bare W(110) surface, reaction Hf(MeCp)2Me2 → Hf(MeCp)Me2* + MeCp* (Hf(MeCp)2Me2 = dimethylbis(methylcyclopentadienyl)hafnium) at a full inhibitor layer of bis(dimethylamino)dimethylsilane (bound by SiMe2(NMe2)2 → SiC4H12N* + C2H6N*; 1.3 per nm²), 1.48 nm² supercell, gas pressure 10 Pa
functional: transition-state theory on r2SCAN+rVV10
remark: not checked against measurements; from a constrained structure, not a true saddle; the final products' energy is unknown; the inhibitors move aside, over an unknown barrier; with estimated vibrations
log10 of the net rate per site in s⁻¹, ignoring competing reactions (150 °C): -47.0
log10 of the net rate per site in s⁻¹, ignoring competing reactions (250 °C): -38.7
log10 of the net rate per site in s⁻¹, ignoring competing reactions (350 °C): -33.0

bare Ru(0001) surface, reaction Ru(tmm)(CO)3 → Ru(tmm)(CO)2* + CO* (Ru(tmm)(CO)3 = tricarbonyl(trimethylenemethane)ruthenium) at a full inhibitor layer of 1-hexene (bound by BuCHCH2 → C6H11* + ½ H2; 4.4 per nm²), supercell area of 1.57 nm²
functional: r2SCAN+rVV10
remark: an unconfirmed saddle; the inhibitors move aside, over an unknown barrier
reacting Ru-C distance at the transition state (shorter of two): 1.98 Å
reacting Ru-C distance at the transition state (longer of two): 2.45 Å
reacting Ru-Ru distance at the transition state: 2.65 Å

amorphous HfO2 surface bearing 6.7 OH groups per nm², tetrakis(ethylmethylamido)hafnium adsorbed on a full inhibitor layer of ethanol (bound by EtOH + OH* → C2H5O* + H2O; 5.9 per nm²), less one molecule per cell,, supercell area of 1.19 nm²
functional: ωB97M-V//r2SCAN+rVV10
remark: not checked against measurements; crowded by its periodic images; one patch of a glass that a learned potential made
molecular adsorption energy (negative if bound): -1.14 eV

TiN(111) slab with F adatoms filling all the positions that would continue the N sublattice, MoOCl4 adsorbed, supercell area of 0.93 nm²
functional: optB88-vdW//r2SCAN+rVV10
remark: not checked against measurements; includes a rearrangement of the surface
molecular adsorption energy (negative if bound): -0.90 eV

bare Cu(111) surface, reaction Ru(EtCp)2 → C14H17Ru* + H* (by C-H scission; Ru(EtCp)2 = bis(ethylcyclopentadienyl)ruthenium) at a full inhibitor layer of butylsilane (bound by SiH3(nBu) → SiC4H11* + ½ H2; 6.1 per nm²), less one molecule per cell,, supercell area of 1.48 nm²
functional: rev-vdW-DF2//r2SCAN+rVV10
remark: not checked against measurements; an unconfirmed saddle
transition-state energy (relative to the separated reactants): 2.30 eV
activation barrier (from the adsorbed state): 3.05 eV
shift of the transition-state energy by the inhibitor (inhibited less uninhibited surface, each at its best site): 1.96 eV

amorphous SiO2 surface bearing 4.1 OH groups per nm², reaction O-[C3H9Si]* + Co(iPr-amd)2 → O-Co(iPr-amd)* + [C3H9Si]iPr-amd (Co(iPr-amd)2 = bis(N,N'-diisopropylacetamidinato)cobalt) at a full inhibitor layer of (dimethylamino)trimethylsilane (bound by SiMe3(NMe2) + H* → SiC3H9* + C2H7N; 2.8 per nm²), less one molecule per cell,, 1.45 nm² supercell, gas pressure 10 Pa
functional: transition-state theory on r2SCAN+rVV10
remark: not checked against measurements; a higher saddle may lie on the way; an unconfirmed saddle; one patch of a glass that a learned potential made; the separated products may be too high; the slab has a lower form; with estimated vibrations
log10 of the net rate per site in s⁻¹, ignoring competing reactions (150 °C): -35.5
log10 of the net rate per site in s⁻¹, ignoring competing reactions (250 °C): -29.7
log10 of the net rate per site in s⁻¹, ignoring competing reactions (350 °C): -25.8